Computed values

Calculations on ScAgBi2 (P4/nmm) with r²SCAN+rVV10 yield a colour parameter L* of 82, an a* of -1, a b* coordinate in CIELAB colour space of 1 and a chroma in the CIE L*a*b* colour space of 2. Calculations on In2S3 (P61) with r²SCAN+rVV10 yield a ratio of bulk to shear moduli (K/G) of 2.03, a longitudinal acoustic velocity of 3.35 km s⁻¹, a speed of sound (transverse waves) of 1.82 km s⁻¹, an average elastic wave velocity vm of 2.03 km s⁻¹, a θD of 205 K and a minimum phonon thermal conductivity of 0.45 W m⁻¹ K⁻¹.